Simulation summary

Crystal; Symmetry; Method; Calculated E_gap [eV]; experimental value
CoAlSi; F-43m; r2SCAN; 0.00; -
Zr7TiNb8O24N8; P1; HSE06; 3.16; -
Cd4SeS3; Pm-3m; HSE06; 0.79; -
Cu2HgSiTe4; I-4; HSE06; 1.03; -
ottemannite Sn2S3; -; HSE06+D3; 1.06; band gap 1.1 eV
Cs2SnGe; P-42c; HSE06; 1.62; -
LiBiS2; P3m1; HSE06; 2.24; -
KCuTe; P6_3/mmc; r2SCAN+rVV10; 1.12; -